Computed values

## reaction Ni(iPr-dad)2* → Ni(CH3CH(CH3)NCHCHNC(CH3)CH3)(iPr-dad)* + H* on Ni/Si-terminated NiSi(111) precovered with 3.9 I per nm², 1.54 nm² cell, iPr-dad: 1,4-diisopropyl-1,4-diazabutadiene
r2SCAN+rVV10//rev-vdW-DF2 results
remark: the same calculation in rev-vdW-DF2 missed its lab check on clean surfaces' barriers
barrier height from the adsorbed reactant to the transition state: 0.41 eV

## the reaction CH3CHCH3* → CH3CCH3* + H* on Al-terminated NiAl(100)
optB88-vdW//rev-vdW-DF2 results
remark: the same calculation in rev-vdW-DF2 missed its lab check
barrier height from the adsorbed reactant to the transition state: 1.20 eV

## Al(C2H5)3* splitting into Al(C2H5)2* and C2H5* on the (110) facet of D0₂₃-ZrAl3, Al-terminated
RPBE//rev-vdW-DF2 results
remark: it probably has a faster way to split; the saddle is mainly another motion than the bond's breaking; a reactant or product has no intact minimum; further bonds break past the saddle
barrier height from the adsorbed reactant to the transition state: 0.06 eV
TS energy vs. gas-phase reactant: 0.02 eV

## dissociation of adsorbed SiIOH into SiOH* and I* on Si-terminated Mo5Si3(110)
rev-vdW-DF2 results
remark: this method missed its lab check
barrier height from the adsorbed reactant to the transition state: 0.29 eV

## Rh(acac)(CO)2* → Rh(CO)2* + acac* on Rh(211) with 4.5 Si per nm² preadsorbed, 1.78 nm² cell, acac: acetylacetonate
rev-vdW-DF2 results
remark: this method missed its lab check on clean surfaces' barriers; the saddle has no imaginary mode on a rigid slab; an earlier saddle may be higher
barrier height from the adsorbed reactant to the transition state: 0.62 eV
TS energy vs. gas-phase reactant: -2.96 eV
transition-state destabilization relative to the clean surface, both energies referenced to the gas (positive = less stable): 0.83 eV

## adsorbed CH2C(CH)NH → adsorbed CH2C(CH)N + adsorbed H on θ-CuAl2(101) with Al/Cu termination
optB88-vdW//rev-vdW-DF2 results
remark: the same calculation in rev-vdW-DF2 missed its lab check; a pose that displaces a surface atom is lower
barrier height from the adsorbed reactant to the transition state: 1.07 eV

## decomposition of CoCl2* to CoCl* + Cl* over Al/Co-terminated CoAl(110) in the presence of coadsorbed CH3 (6.6 nm⁻²), 0.91 nm² cell
rev-vdW-DF2 results
remark: this method missed its lab check on clean surfaces' barriers; the layer rearranges into a higher form than its reference, and a lower one may exist
barrier height from the adsorbed reactant to the transition state: 0.65 eV

## reaction cyclo[CCCHCHCHCH]* → CCHCHCHCHC* on Si/Ti-terminated C54-TiSi2(131) (axes a < b < c)
rev-vdW-DF2 results
remark: this method missed its lab check; a much lower path may exist
barrier height from the adsorbed reactant to the transition state: 1.61 eV